Computed values

SCAN predicts that ordered Sn0.1Ge0.1Si0.8C (space group Pm) (remark: doubtful: it includes the strain energy of another functional's geometry) has a formation energy of -0.08 eV/atom.
r2SCAN gives TiNb3C4 (space group Pm-3m) a density of states within about 0.4 eV of the Fermi level of 0.331 states/eV per atom and an energy of mixing from TiC and NbC in the Fm-3m structure of -19.13 meV/atom.
PBEsol predicts that the (11-20) surface plane of Co2NiSi6 (space group P-3m1) (5.6 Å thick) has a mean distance to the nearest neighbour of 2.283 Å, a distance between the film's outermost nuclei of 3.836 Å and a shortest distance between two atoms of 2.265 Å.
PBE gives the (11-20) surface plane of SnSeTe (space group P3m1) (8.3 Å thick) (remark: doubtful: it includes the strain energy of another functional's geometry) a surface energy of 0.30 J/m2.